Calculated properties

| compound | space group | system | functional | remark | result |
|---|---|---|---|---|---|
| the reaction Ni(CH2CHCH2)2* → Ni(CH2CHCH2)(CH2CHCH)* + H* on Ni-terminated δ-Ni2Si(100) (axes b < a < c) precovered with 4.8 I per nm² | - | 1.05 nm² cell | RPBE//rev-vdW-DF2 | - | energy of the transition state relative to the gas-phase reactant 2.40 eV |
| hydroxylated monoclinic ZrO2(001), with 7.5 bridging OH per nm² | - | Si atom (in C3H9Si; bonded to 3 C, and to O of the surface) of the adsorbed product of the step O-H* + SiMe3(NMe2) → O-SiMe3* + HNMe2, coverage 0.93 per nm² | r2SCAN ΔSCF on r2SCAN+rVV10 geometries | its lab check passed, but had no case like this; the product may have lower forms | core-level Si 2p3/2 binding energy (from the vacuum level of the adsorbate-free surface, calibrated to one measured line) 105.50 eV |
| diffusion of the B interstitial or interstitialcy along the Σ3 (112)[1-10] symmetric tilt grain boundary in diamond-cubic Si | - | defect charge 0 | DFT (PBEsol) | not checked against measurements; a filled level lies in the conduction band, so the defect's own charge may not be the cell's | segregation energy from the same defect in bulk Si (negative if bound) -0.76 eV |
| the aqueous cleavage of the Si-N bond of Si(CH3)(NH2)2-NHSiH3 (a cluster model of SiCN) by H2F3⁻ | - | 3 further explicit waters, etchant at 1 mol/L, associative path | ωB97M-V/SMD//B3LYP-D4 | this method missed its lab check; in ωB97M-V/SMD it lies below a neighboring minimum, so is no barrier from that side | Gibbs energy of the fourth transition state relative to the separated reactants (H transfer, 25 °C) -31.3 kJ/mol |
| B1 N1 | - | N knock-on, hexagonal BN structure, atom with 3 B neighbours, 192 atoms at 0 K, lattice from r2SCAN+rVV10, recoil direction [0.76 -1 0.24 -0.22] (24° from a bond), passing 0.6 Å from the B atom 1.3 Å along the path, one run with a 32.6 eV recoil | PBEsol on r2SCAN geometries | not checked against measurements | energy stored in the relaxed damage 8.77 eV |
| water attack on the SiN_x model cluster SiF3-NHSiH3 in the aqueous phase with rupture of the Si–N bond | - | associative mechanism in pure water, 2 extra explicit H2O, alternative to the lowest-energy path found | LC-ωPBE-D3(BJ)/SMD//B3LYP-D4 | this method missed its lab check; rough, as a constrained structure stands in for a saddle; ωB97M-V's Si-N barriers are far below those from measured etch rates | Gibbs energy barrier at 25 °C (largest rise from the reactants or any minimum reached first) 40.8 kJ/mol |
| aqueous-phase acidic Si–Cl hydrolysis with H3O⁺ in a Si(SiH3)3–Cl cluster representing silicon after halogen etching | - | with 6 extra water molecules treated explicitly, 1 mol L⁻¹ etchant, direct pathway involving no adduct | ωB97M-V/SMD//B3LYP-D4 | this method missed its lab check; probably too high, as the hydronium must stay beside the bond | electronic energy of the reactant complex relative to the separated reactants -33.3 kJ/mol; electronic energy of the transition state relative to the separated reactants (Si-O forms, Si-Cl breaks and H transfer) -9.0 kJ/mol; electronic energy of the product complex relative to the separated reactants -40.1 kJ/mol |
| (CH3)3CNH2(ads) → CH3C(CH2)(CH3)NH2(ads) + H(ads) on Ru(0001) with 1.3 nm⁻² of preadsorbed 2,3-dimethylbutadiene | - | 1.59 nm² cell, dmbd: 2,3-dimethylbutadiene | harmonic transition-state theory on rev-vdW-DF2 | this method missed its lab check on clean surfaces' barriers; may be too fast, as any rise to the separated fragments isn't counted | log10 of the forward rate constant in s⁻¹ (200 °C) 7.3; log10 of the forward rate constant in s⁻¹ (300 °C) 8.2; log10 of the forward rate constant in s⁻¹ (400 °C) 8.8 |
| gas-phase abstraction NbH3Cp2 + NH2 → NbH2Cp2 + NH3 | - | - | transition-state theory with Eckart tunneling on ωB97M-V//ωB97X-D3(BJ) | not checked against measurements; overstated, as the saddle lies below the reactants | log10 of the reaction probability per collision (100 °C, high-pressure limit) -2.2; log10 of the reaction probability per collision (200 °C, high-pressure limit) -2.5; log10 of the reaction probability per collision (300 °C, high-pressure limit) -2.6; log10 of the reaction probability per collision (400 °C, high-pressure limit) -2.7 |
| Ru diffusion along the Σ5 (001) twist grain boundary in fcc Rh | - | - | r2SCAN meta-GGA | this method missed its lab check | activation energy including any defect formation (along [-130]) 2.11 eV |
| the aqueous equilibrium [Mg(C6H4O2)(H2O)4] ⇌ [Mg(C6H4O2)(OH)(H2O)2]⁻ + H2O + H⁺ | - | ligand, in any protonation state: catecholate | ωB97M-V/C-PCM//B3LYP-D4 with no outer waters and a literature proton hydration energy | the same calculation in ωB97M-V/SMD missed its lab check | pKa at 25 °C 14.5 |
| polar orthorhombic (Pca21) ZrO2 with Ge on 3.12% of the cation sites and Ce on 3.12% of the cation sites | - | stress-free, one quasi-random Zr30GeCeO64 cell | r2SCAN+rVV10 | - | mean Born effective charge of Ge 4.46 e; mean Born effective charge of Zr 5.38 e; mean Born effective charge of Ce 5.52 e; mean Born effective charge of O -2.68 e |
| Nb1 Si2 | P6222, No. 180 | Li dissolved, chemical potentials bounded by the elemental phases or spontaneous vacancy formation, competing compounds not considered | optB86b-vdW on r2SCAN geometries | the same calculation in r2SCAN missed its lab check | equilibrium activation energy of diffusion by Si vacancies, from its most stable site (Nb-rich) 2.29 eV; equilibrium activation energy of diffusion by Si vacancies, from its most stable site (Si-rich) 3.44 eV |
| monoclinic β-Ga2O3 (C2/m) with 8.33% of the Ga atoms replaced by V (3.2×10²¹ cm⁻³) | - | neutral dopant in a periodic supercell, site coordinated by 6 O, undoped r2SCAN lattice parameters, without SOC | TASK on r2SCAN geometries | not checked against measurements | mean energy of the second-lowest minority-spin V d level in the conduction band (above the valence band edge) 6.85 eV; bottom of the second-lowest minority-spin V d level in the conduction band (above the valence band edge) 6.13 eV; top of the second-lowest minority-spin V d level in the conduction band (above the valence band edge) 8.61 eV; filling of the second-lowest minority-spin V d level in the conduction band 0.0 %; share on V of the second-lowest minority-spin V d level in the conduction band 65 % |
| Nb/Cu(100) (single adatom) | - | - | transition-state theory on PBEsol with r2SCAN+rVV10's prefactor | the same calculation in r2SCAN+rVV10 missed its lab check on barriers; the prefactor is assumed, and may be tenfold off | rate per path of exchange with a surface atom (25 °C) 180 s⁻¹; rate per path of exchange with a surface atom (100 °C) 21000 s⁻¹; rate per path of exchange with a surface atom (250 °C) 4.5e+06 s⁻¹; rate per path of exchange with a surface atom (400 °C) 8.9e+07 s⁻¹ |
| reaction Sc(acac)3* → Sc(acac)2* + acac* on Al/Sc-terminated Al3Sc(111) precovered with 10.3 Sc per nm² | - | 2.03 nm² cell, acac: acetylacetonate | harmonic transition-state theory on r2SCAN+rVV10//rev-vdW-DF2 | the same calculation in rev-vdW-DF2 missed its lab check on clean surfaces' barriers; the saddle has no imaginary mode on a rigid slab; may be too fast, as any rise to the separated fragments isn't counted | log10 of the reaction probability per collision from the gas (300 °C) 0.0 |
| amorphous InGaZnO4 with a low mass density of 5.24 g cm⁻³ | - | Ga atom (neighbours O at 1.80, 1.84, 1.85 and 1.91 Å; nearest metal In at 3.11 Å; 3.76 Å from the defect) at interstitial H (charge +1; as a hydroxyl; nearest metals Ga at 2.4 Å, Ga at 2.6 Å, In at 2.8 Å, In at 3.1 Å and Zn at 3.3 Å) | HSE06 on r2SCAN geometries | such values missed their lab check; a learned potential made the glass; includes a lasting rearrangement of the glass | quadrupole coupling C_Q of ⁷¹Ga -15.2 MHz; field-gradient asymmetry η 0.78 |
| AlH(CH3)2* → Al(CH3)2* + H*, Al/Ni-terminated NiAl(110), 3.0 Me-amd nm⁻² precoverage | - | 1.64 nm² cell, Me-amd: N,N'-dimethylacetamidinate | optB88-vdW//rev-vdW-DF2 | the same calculation in rev-vdW-DF2 missed its lab check on clean surfaces' barriers; the clean surface's cell may differ in width | energy of the transition state less that on the clean surface, both relative to the gas 0.75 eV |
| IrCp(CO)₂-based thermal ALD of Ir on the Ir(111) substrate with H2O as the reactant gas | - | doses: 10 Pa for 2 s then 100 Pa for 10 s, with 5 s purges | a mean-field microkinetic model on optB88-vdW//rev-vdW-DF2 (worse than guessing on published processes) | this model missed its lab check; the precursor already loosens a ligand as it lands; the model has no sink for the precursor's carbon, so any that stays limits growth; no growth of Ir; that may be false, as this functional puts deposition too far uphill | net Ir growth per cycle (100 °C) 0.00 atoms/nm² |
| product complex of the gas-phase ligand exchange Sb(N(CH3)2)3 + Si2H6 → SbH(N(CH3)2)2 + CH3N(CH3)SiH2SiH3 | - | singlet spin state | r2SCAN-D4//ωB97X-D3(BJ) | not checked against measurements | enthalpy at 298 K relative to the separated reactants -49.6 kJ/mol |
| tellurium-doped Si3Ge (P-4m2) containing 3.8×10²⁰ cm⁻³ of substitutional Te_Ge (3.12% of that sublattice) | - | ordered alloy phase, periodic dopants in the neutral charge state, undoped r2SCAN lattice vectors, spin-orbit effects omitted | HSE06 on r2SCAN geometries | this method missed its lab check | optical effective mass (undoped host with as many electrons in rigid bands) 0.433 m_e; unscreened plasma energy (undoped host with as many electrons in rigid bands) 1.55 eV |
| gaseous SeCl(NEt2) | - | name: chloro(diethylamido)selenium | binary-encounter-Bethe (BEB) theory on Hartree-Fock orbitals with an ωB97M-V threshold | not checked against measurements | electron-impact ionization rate coefficient (Maxwellian electrons, kT = 2 eV) 5.8e-16 m³/s; electron-impact ionization rate coefficient (Maxwellian electrons, kT = 3 eV) 4.2e-15 m³/s; electron-impact ionization rate coefficient (Maxwellian electrons, kT = 5 eV) 2.6e-14 m³/s; electron-impact ionization rate coefficient (Maxwellian electrons, kT = 10 eV) 1.4e-13 m³/s |
| amorphous In-Ga-Zn-O (In:Ga:Zn = 3:1:2) | - | O atom (neighbours Ga at 1.88 Å (which has 5 O), Zn at 2.07 Å (5 O), In at 2.08 Å (5 O), Zn at 2.27 Å (5 O); 3.16 Å from the defect) at an O vacancy (charge +2; the missing O was bonded to 3 In; nearest metals In at 2.5 Å, In at 2.6 Å, In at 3.0 Å, Zn at 3.2 Å and Zn at 3.4 Å) | r2SCAN with a full core hole | such values missed their lab check; a learned potential made the glass | shift of the onset of the O K-edge absorption (relative to the same atom without the defect) -0.36 eV; shift of the centroid of the O K-edge absorption (relative to the same atom without the defect) 0.61 eV |
| amorphous In-Ga-Zn oxide (In:Ga:Zn = 2:3:1) | - | Ga atom (with a share of the trapped electrons; neighbours O at 1.87, 1.91 and 1.94 Å; nearest metal Ga at 2.39 Å; 4.64 Å from the defect) at interstitial H (charge -1; as a hydroxyl; nearest metals Ga at 2.3 Å, Zn at 2.5 Å, In at 2.6 Å, Ga at 3.1 Å and In at 3.1 Å) | r2SCAN meta-GGA | such values missed their lab check; a learned potential made the glass; metals trap two of the electrons, and in HSE06 such forms are almost never as stable as charge +1; includes a lasting rearrangement of the glass | quadrupole coupling C_Q of ⁷¹Ga -27.0 MHz; field-gradient asymmetry η 0.47 |